| compound | symmetry | system | method | remark | estimated ideal tensile strength σ<sub>ideal</sub> at the r2SCAN peak-stress strain [GPa] |
|---|---|---|---|---|---|
| AlN | P63mc | ordered alloy with In on 1 of 8 Al sites, wurtzite structure, neutral Al7InN8 cell of symmetry P3m1, in tension along [0001], other stresses relaxed | HSE06 on r2SCAN geometries | not checked against measurements; earlier instabilities weren't tested | 36.6 |